- orthorhombic Li2UO4 (Cmmm, #65): AM05 computed smallest direct gap 1.966 eV
- α-SnO (P4/nmm), +2.4% uniaxial strain along [110], other dimensions held: HSE06+D3(BJ) computed smallest direct gap 2.393 eV, E(ε) − E(0) 5.874 meV/atom, uniaxial stress (tension positive) 4.694 GPa; vs measured: unstrained SnO (P4/nmm): smallest direct gap = 2.5 eV
- monoclinic Y3ScGa4O12 (Pm, #6): HSE06 hybrid DFT computed smallest direct gap 5.849 eV, G_H 91.82 GPa, Young's modulus (Voigt–Reuss–Hill average) 239.2 GPa, polycrystalline Poisson's ratio ν (Hill average) 0.302, aggregate compressional wave velocity V_P 7.310 km/s, speed of sound (shear waves, polycrystal) 3.891 km/s
- monoclinic In3Ga4AlAs8 (Pm, #6), under biaxial strain of -1% in the (010) plane: HSE06 hybrid DFT computed smallest direct gap 0.811 eV
- C20H10N2 (P-1), at 4 GPa: SCC-DFTB+LJ (tight binding) computed smallest direct gap 1.341 eV
- Cu2Sb2O2SSe (P4mm): SCAN0 computed smallest direct gap 2.239 eV
- orthorhombic CaSn3Zn2O6 (Cmm2, #35): r²SCAN+D3(BJ) computed smallest direct gap 1.019 eV
- MgZnGa2Al2O8 (Imm2), -1.5% biaxial strain in the (001) plane, other dimensions held: HSE06 hybrid DFT computed smallest direct gap 5.723 eV, median energy of optical transitions 13.96 eV, E(ε) − E(0) 6.469 meV/atom, average in-plane normal stress (+ tensile, − compressive) -6.779 GPa